Calculated properties

HSEsol run on Pt₄SeS₅Te₂, freestanding sheet (remark: doubtful: it includes the strain energy of another functional's geometry) finished: E_mix (reference: Pt₂Se₃Te and Pt₂S₃Te sheets of the same type) = 5.691 meV/atom